* ScBO₃(101̄4)/MgF₂(100) stack: r2SCAN+rVV10 with HSE06 band edges valence offset (film less substrate) 3.16 eV, conduction offset (film less substrate) -0.15 eV
* interface between TaGe₂ and GaP(110): r2SCAN interface energy 1.22 J/m²